First-principles data

Q: What does HSE06@PBE give for an ultrathin sheet of BiSbSeTe2 (both in-plane lattice constants changed by +1%) (remark: doubtful)?
A: The ionization potential (IP) is 5.25 eV.

Q: What does PBE give for an ultrathin sheet of BiSbTe3?
A: The theoretical E_gap is 0.77 eV.

Task: estimate the HSE06@PBE result for schuetteite (Hg3SO6) [P3121, #152].
Answer: theoretical E_gap 2.04 eV

Task: estimate the LAK result for AuTlSe2 [I-4m2, #119] (-0.5% (001) biaxial strain).
Answer: theoretical E_gap 0.00 eV